compound & symmetry & functional & volume per atom [Å3/atom] \\
\hline
LaCl2I & R-3m & vdW-DF-cx & 30.3 \\